Calculated properties

formula  space group  system  method  remark  result
Mg4Zn4S7Se  Pm  neutral S vacancy (site 6 of 7), 32-atom cell  HSE06  -  calculated largest gap near E_F 2.403 eV; calculated energy gap between occupied and unoccupied states 2.403 eV
Pt2 S1 Se3  -  sheet  HISS  -  calculated largest gap near E_F 2.312 eV; calculated energy gap between occupied and unoccupied states 2.312 eV
H1 Li3 O4 Te1  P2_1/m  neutral point defect Li_Te, 36 atoms/cell  HSE06+D3(BJ)  doubtful  calculated largest gap near E_F 2.496 eV
La1 P1 S1  Pnma  -  PBEsol  -  calculated largest gap near E_F 0.272 eV; calculated energy gap between occupied and unoccupied states 0.272 eV